Al1 O6 Sc2 V1 (R3), silicon dopant on an aluminum site, site fraction 1/4 by DFT-HSE06 (remark: doubtful: the run may have ended in a false, metastable or unconverged electronic or spin state) => computed widest gap near the Fermi level 2.050 eV, computed gap between filled and empty levels 0.000 eV, largest spin moment on one atom 1.832 μB
Br1 Rh1 Te1 (P3m1), manganese dopant on a rhodium site, site fraction 1/9 by DFT (LDA) (remark: doubtful: it includes the strain energy of another functional's geometry) => substitution energy 1.0 eV
hexagonal Ge₂Bi₂Te₅ by DFT (LDA) => computed widest gap near the Fermi level 0.607 eV, computed gap between filled and empty levels 0.607 eV
BiInSb6Te12 (P1), neutral Te vacancy (site 1 of 12), 40-atom cell, from the pure elements by mBEEF (remark: doubtful: it includes the strain energy of another functional's geometry) => formation energy 1.4 eV
Cl6 K3 Y1 (R3̄), neutral chlorine self-interstitial, 30-atom simulation cell, with respect to the elemental phases by MS-B86bl (remark: doubtful: it includes the strain energy of another functional's geometry) => formation energy 1.0 eV
Ga4TeSe3 (Pmn21), Bi substituting for Te, 1 in 4 by MACE-MPA-0+D3(BJ) (machine-learned potential) => substitution energy 1.2 eV
rock-salt tin monoselenide, silicon dopant on a selenium site, site fraction 1/16 by DFT-r2SCAN (remark: doubtful) => substitution energy 2.2 eV
Au1 Ba1 Mg1(101̄0) surface (P6̄2m), 21.0 Å thin film by DFT-r2SCAN => mean distance to the nearest neighbour 3.036 Å, distance between the film's outermost nuclei 20.65 Å, shortest distance between two atoms 2.801 Å
Ac1 H1 O2(100) surface (P2₁/m), 17.3 Å thin film by r2SCAN+D3(BJ)-ATM => ionization potential 4.6 eV
Nb3 Pd1, (010)-oriented film, ~9 Å thick ({110} of the parent cubic lattice) by DFT-PBEsol => density of states within about 0.2 eV of the Fermi level 1.028 states/eV per atom
Cu2 O3 Sr1 (Cmmm), rubidium dopant on a strontium site, site fraction 1/6 by r2SCAN+SOC => density of states within about 0.4 eV of the Fermi level 0.285 states/eV per atom
Ag4 Cu1 (P4/mmm) by DFT-PBEsol => formation energy 0.0 eV/atom
Pt1 S6 Zr2 (P3̄m1), neutral antisite zirconium on the platinum sublattice, 36-atom host supercell by r2SCAN+D3(BJ) => mean outward shift of the defect site's first shell of neighbours 0.177 Å, largest shift of a host atom 0.285 Å
Pd6 Sn1 Te2 (I4mm) by MACE-MPA-0 (machine-learned potential) => formation energy -0.4 eV/atom
Ni4Al (Imma) by PBEsol+DMFT => largest lasting moment of a d shell in the paramagnet 0.166 μB, largest instantaneous moment of a d shell 1.011 μB, mass enhancement of the quasiparticles 1.735
TaMo5 (P-3m1), (11-20) surface, 6.7 Å film by DFT-PBEsol => computed band gap 0.0 eV
La3Sn4Bi (I4/mcm), Ge substituting for Bi, 1 in 4 by PET-OMAD-S (machine-learned potential) => substitution energy -0.2 eV
MAX-phase Mo₂GaC by vdW-DF3-opt2 => density of states within about 0.4 eV of the Fermi level 0.597 states/eV per atom
S2 Se8 Sn4 Ti1 (P3m1), neutral sulfur-site vacancy (site 1 of 2), 45-atom host supercell by HSE06+D3 => mean outward shift of the defect site's first shell of neighbours 0.089 Å, largest shift of a host atom 0.604 Å
ordered Mg₀.₅Cd₀.₅S₀.₂₅Te₀.₇₅(010) surface (Cm), 11.1 Å thin film by HISS => electron affinity 3.4 eV
Ti3CrN4 (R-3m) by PET-OMat-S (machine-learned potential) => volume 9 Å³/atom
Cl6 In1 Rb1 Sn1(112̄0) surface (P312), 3.5 Å thin film by DFT-r2SCAN => surface energy 0.1 J/m2
Ag1 Au2 In1 (I4̄m2) by DFT-PBEsol => density of states within about 0.2 eV of the Fermi level 0.292 states/eV per atom, mean Fermi velocity 10.90 10⁵ m/s, shear modulus (Hill average) 26.54 GPa, Young's modulus (Hill average) 74.47 GPa, elastic constant C11 151.2 GPa, elastic constant C12 129.2 GPa
SnO2 (Pnma), (100) surface, 9.2 Å film by DFT (LDA) (remark: doubtful: it includes the strain energy of another functional's geometry) => surface energy 1.0 J/m2
Al3 Ca2 Ga4 Zn1 (P4̄m2), neutral gallium-site vacancy (site 3 of 3), 30-atom host supercell by DFT-HSE06 => density of states within about 0.4 eV of the Fermi level 0.228 states/eV per atom
Al2 Mg1 Pd1 Pt2 Zr3 (Cm) by DFT-r2SCAN => lattice constant a 7.196 Å, lattice constant b 12.41 Å, lattice constant c 3.654 Å
MgZnO2 (P2/m), neutral F interstitial, 32-atom cell, from the pure elements by SevenNet-l3i5+D3(BJ) (machine-learned potential) => formation energy 1.7 eV
Ni8 Ti1(100) surface (I4/mmm), 11.1 Å thin film by DFT-r2SCAN => density of states within about 0.2 eV of the Fermi level 0.890 states/eV per atom, spin polarisation near the Fermi level -67.10 %, largest spin moment on one atom 0.953 μB
Co2 Ge1 Zn1(110) surface (P4/mmm), 4.0 Å thin film by optB86b-vdW => magnetic moment 0.4 μB/atom
Cu1 Ni4 Pt5 (P4/mmm), gallium dopant on a platinum site (site 1 of 3), with 20% gallium by LDA+SOC => density of states within about 0.4 eV of the Fermi level 1.185 states/eV per atom, net spin moment of the cell 1.714 μB, largest spin moment on one atom 0.493 μB, largest orbital moment on one atom, in size 0.039 μB
Ge1 Te4 Y5(001) surface (I4/m), 9.0 Å thin film by DFT-r2SCAN => work function 2.9 eV
LaTiAlGe2 (I-4m2), (100) surface, 10.2 Å film by DFT (LDA) (remark: doubtful: it includes the strain energy of another functional's geometry) => surface energy 1.6 J/m2